Computed values

Nb2WCo9 (space group P4/mmm, #123) by vdW-DF3-opt2 => density of states within about 0.4 eV of the Fermi energy 0.928 states/eV per atom